| Formula | Case | Theory | Remark | Bond length Pt-H [Å] | Shortest bond length Pt-Pt [Å] | Longest bond length Pt-Pt [Å] |
|---|---|---|---|---|---|---|
| clean (111) surface of platinum | surface Pt atom (bonded to H and 9 Pt; level with the adsorbate-free surface's top heavy atom; one of 5 alike) beside reacted SiH4 (split into SiH (on Pt) and 3 × H (on Pt)), coverage 0.94 per nm² | r2SCAN+rVV10 | other products may be lower | 1.84 | 2.69 | 2.84 |